Calculated properties

Crystal; Symmetry; Method; Mean atomic volume [Å^3/atom]
Ti2HfMoC4; P2/m, monoclinic; optB86b-vdW; 10.7